First-principles data

We ran HISS on a Si dangling bond (backed by two Si and one Ge) with N in place of the Si near the interface of SiO2 on Si0.5Ge0.5(001) strained to Si (0.8 Å into the Si0.5Ge0.5 from interface 2) (remark: one site in one model; not checked against measurements) and found that its passivation reaction energy (negative if exothermic) exchanging atoms with N2 molecules and Si (Fermi level at mid-gap of Si0.5Ge0.5) is 0.07 eV.